Simulation summary

DFT (r2SCAN) predicts that Mg replacing Mn in MnFe2Al (space group I4/mmm) (site fraction 1/8) (remark: doubtful) has a total spin magnetic moment of the cell of 0.969 μ_B and a largest on-site spin moment of 2.871 μ_B.
HSEsol gives the (11-20) surface of PdNiCu2 (space group R-3m) (5.2 Å film) (remark: doubtful: it includes the strain energy of another functional's geometry) a surface formation energy of 1.73 J m⁻².
DFT (r2SCAN) predicts that the (110) surface of Pb2SSe (space group I41/amd) (10.6 Å film) has an ionization energy of 4.50 eV.
hybrid DFT (HSE06) predicts that Sr3Ga2O6 (space group I4/mmm) has a calculated direct band gap of 3.566 eV.